{"compound": "(112̄0)-oriented LaNiSnH₂ surface", "space_group": "P6₃/mmc", "system": "6.7 Å thick", "method": "DFT (PBE)", "specific surface energy [J/m2]": 1.12}
{"compound": "(0 0 1)-oriented NaCl-type LiI surface", "system": "5.9 Å thick", "method": "LAK", "remark": "doubtful: it includes the strain energy of another functional's geometry", "specific surface energy [J/m2]": 0.07}
{"compound": "(0 1 0)-oriented Sc₃In₂N₅ surface", "space_group": "Immm", "system": "4.6 Å thick", "method": "PET-OMAD-S (machine-learned potential)", "specific surface energy [J/m2]": 1.03}
{"compound": "(0001)-oriented β-Ge₃N₄ surface", "system": "6.2 Å thick", "method": "DFT (PBE)", "remark": "doubtful: it includes the strain energy of another functional's geometry", "specific surface energy [J/m2]": 1.84}
{"compound": "Al3P2As", "space_group": "P3m1", "system": "(11-20) surface, 7.9 Å film", "method": "DFT (PBE)", "specific surface energy [J/m2]": 0.80}
{"compound": "(1 1 0)-oriented BaFe₂S₃ surface", "space_group": "Cmcm", "system": "20.3 Å thick", "method": "SevenNet-l3i5 (machine-learned potential)", "specific surface energy [J/m2]": 0.18}
{"compound": "SrCa5", "space_group": "C2/m", "system": "(100) surface, 13.0 Å film", "method": "PET-OMat-S (machine-learned potential)", "specific surface energy [J/m2]": 0.34}
{"compound": "(112̄0)-oriented Al₂NP surface", "space_group": "P3m1", "system": "8.7 Å thick", "method": "PET-OMat-S (machine-learned potential)", "specific surface energy [J/m2]": 0.32}